{"compound": "vanadium trialuminide (Al₃V)", "space_group": "#139", "system": "tetragonal D0_22, V excess of 0.2 at.%", "method": "r2SCAN + transition-state theory with r2SCAN vibrations", "remark": "this method missed its lab check on diffusion in compounds; uses lower magnetic states in which it wasn't relaxed; a lower path may exist", "Arrhenius activation energy of the c-axis mass-transport diffusion coefficient of V (not the tracer coefficient) at 300 °C [eV]": 2.74, "log₁₀(Dc / cm² s⁻¹) for net V transport at 100 °C (non-tracer)": -40.3, "log₁₀(Dc / cm² s⁻¹) for net V transport at 300 °C (non-tracer)": -27.4, "log₁₀(Dc / cm² s⁻¹) for net V transport at 400 °C (non-tracer)": -23.8, "frequency factor D0 for net transport of vanadium along c, as distinct from tracer diffusion [cm²/s]": 0.0005, "ΔV* for V diffusion ∥ c (net transport, not tracer) [atomic volumes]": 1.05}
{"compound": "VSi2", "space_group": "P6222", "system": "0.2 at.% excess V", "method": "PBEsol + transition-state theory with r2SCAN vibrations", "remark": "the same calculation in r2SCAN missed its lab check on diffusion in compounds; leaves out a mechanism that could be faster; a lower path may exist", "Arrhenius activation energy of the c-axis mass-transport diffusion coefficient of V (not the tracer coefficient) at 300 °C [eV]": 5.51, "log₁₀(Dc / cm² s⁻¹) for net V transport at 100 °C (non-tracer)": -74.9, "log₁₀(Dc / cm² s⁻¹) for net V transport at 300 °C (non-tracer)": -48.9, "log₁₀(Dc / cm² s⁻¹) for net V transport at 400 °C (non-tracer)": -41.7}